Simulation summary

Fe2MoB in Cmcm was studied in DFT (r2SCAN), where its largest sphere-integrated spin magnetic moment equals 2.17 Bohr magnetons and its energy change from the most favourable altermagnetic order to the most favourable competing order equals -32 meV per magnetic atom.
Within DFT (r2SCAN), La3Pd4In7 in C2/m is found to have a 44 component of the elastic stiffness tensor in Voigt notation of 33.4 GPa, a 55 component of the elastic stiffness tensor in Voigt notation of 25.2 GPa, a 66 component of the elastic stiffness tensor in Voigt notation of 18.6 GPa, a 15 component of the elastic stiffness tensor in Voigt notation of 1.6 GPa, a 25 component of the elastic stiffness tensor in Voigt notation of -12.2 GPa and a 35 component of the elastic stiffness tensor in Voigt notation of 1.0 GPa.
Within DFT (r2SCAN), UNiGa5 in P4/mmm is found to have an electron occupation of the 4s subshell per gallium atom of 1.0, an occupied Ga 4s band centre relative to EF of -6.46 eV, an electron occupation of the 4p subshell per gallium atom of 1.9 and an occupied Ga 4p band centre relative to EF of -3.55 eV.
telluronevskite (Bi3TeSe2) in P-3m1 was studied in r²SCAN+rVV10, where its ε2^inter(3 eV) equals 30 and its ε2^inter(5 eV) equals 3.3.
NbCeRbO5 in C2/c was studied in DFT (r2SCAN), where its m*h,∥c equals 0.58 m₀ and its hole eff. mass (b direction) equals 25 m₀.
Within DFT (r2SCAN), Y3Mg3IrPt2 in P-62m is found to have a DOS at the Fermi level of 0.60 per eV per atom.
IrRh4Fe5 in P4/mmm was studied in DFT (r2SCAN), where its mean Bader effective charge QB of Fe equals 0.71 e, its mean Bader effective charge QB of Rh equals -0.66 e and its mean Bader effective charge QB of Ir equals -0.90 e.
Within r²SCAN shifted to the HSE06 gap, Li3SmY2S6 in C2/m is found to have a refractive index extrapolated to infinite wavelength of 2.32, an ε_inf of 5.37, a refractive index n (λ = 589 nm) of 2.44, a Δn(λ → ∞) of 0.091, a birefringence at a wavelength of 589 nm of 0.110 and an Abbe no. of 15.